DFT results

Ti3RhC in Cmcm, #63 by r2SCAN -> free-carrier plasma energy without interband screening 2.77 eV, lowest principal unscreened plasma frequency 2.40 eV, lowest-energy plasmon 11.34 eV, LSPR quality factor −ε′/ε″ (λ = 633 nm) 0.03, solar absorptivity of the opaque material 43 %, daylight transmittance of a 10 nm film 24 %
Hg4MnSe5 in I-4, #82 by r²SCAN+rVV10 -> V/N 28.1 Å^3/atom
CaB5O8(OH)·H2O in P21/c by r²SCAN+rVV10 -> formation energy from the elements -2.40 eV/atom
La3Ni4Ge2 in C2/m, #12 by r2SCAN -> mean atoms-in-molecules (AIM) basin volume for La 22.2 Å^3, mean atoms-in-molecules (AIM) basin volume for Ni 18.3 Å^3, mean atoms-in-molecules (AIM) basin volume for Ge 22.6 Å^3